| Formula | Method | Remark | Result |
|---|---|---|---|
| F/1H-WS2 (one F atom, free-standing monolayer, one top-side V_S) | rev-vdW-DF2 on r²SCAN+rVV10 geometries | r2SCAN+rVV10 missed the one such barrier measured; bonds of the sheet break open; partly strain, at r2SCAN+rVV10's lattice constant | transition-state energy ETS for penetration (isolated-atom reference) 1.62 eV; energy of the penetration transition state referenced to ½ F2 2.80 eV; energy relative to an adatom on the pristine sheet, at the transition state for passing through 3.30 eV |
| one O atom on freestanding graphene with an SW defect | r²SCAN+rVV10 | r2SCAN+rVV10 missed the one such barrier measured; bonds of the sheet break open | transition-state energy ETS for penetration (isolated-atom reference) -1.15 eV; energy of the penetration transition state referenced to ½ O2 1.66 eV; energy relative to an adatom on the pristine sheet, at the transition state for passing through 0.65 eV |
| Sr adatom on a free-standing 1H-MoS2 monolayer with two neighbouring V_S2 column vacancies, top and bottom S missing in each | HSE06+rVV10 on r²SCAN+rVV10 geometries | the same calculation in r2SCAN+rVV10 missed its lab check | relative energy of the permeation transition state (reference: isolated atom) -0.37 eV; transition-state energy for passing through the sheet, relative to an adatom on the pristine sheet 1.20 eV |
| one rhenium atom on an unsupported 1T-PtSe2 monolayer with two selenium vacancies, one on each side, at the closest possible distance | r²SCAN+rVV10 | this method missed its lab check; may not be converged | relative energy of the permeation transition state (reference: isolated atom) -4.68 eV; ΔETS for passing through the sheet (ref. bulk Re) 3.28 eV |
| single Ca atom on suspended single-layer 1T-HfSe2 with one V_Se in the top face | HSE06+rVV10 on r²SCAN+rVV10 geometries | the same calculation in r2SCAN+rVV10 missed its lab check; may not be converged | relative energy of the permeation transition state (reference: isolated atom) 0.22 eV; transition-state energy for passing through the sheet, relative to an adatom on the pristine sheet 3.31 eV |
| one Ga atom on suspended single-layer 1H-MoTe2 with two vertically aligned Te vacancies, one per face | rev-vdW-DF2 on r²SCAN+rVV10 geometries | the same calculation in r2SCAN+rVV10 missed its lab check | relative energy of the permeation transition state (reference: isolated atom) -1.80 eV; transition-state energy for passing through the sheet, relative to an adatom on the pristine sheet -0.57 eV |
| isolated H atom on unsupported graphene with a DV defect | r²SCAN+rVV10 | not checked against measurements; roughly relaxed, and needn't be a minimum or a saddle | E_rel at the neck of the widest channel, free-atom reference 0.08 eV |
| atomic carbon (one atom) on free-standing pristine ML 1H-WS2 | HSE06-D3(BJ) on r²SCAN+rVV10 geometries | r2SCAN+rVV10 missed the one such barrier measured; the top is a crossing of two spin states, not a saddle; partly strain, at r2SCAN+rVV10's lattice constant | transition-state energy ETS for penetration (isolated-atom reference) -0.70 eV |
| single Br atom on free-standing 1L h-BN with a four-atom vacancy of one N plus its three first neighbours | rev-vdW-DF2 on r²SCAN+rVV10 geometries | r2SCAN+rVV10 missed the one such barrier measured; bonds of the sheet break open; the top is no saddle, but the path's highest minimum; partly strain, at r2SCAN+rVV10's lattice constant | transition-state energy ETS for penetration (isolated-atom reference) -1.19 eV; energy of the penetration transition state referenced to ½ Br2 0.05 eV; energy relative to an adatom on the pristine sheet, at the transition state for passing through -0.60 eV |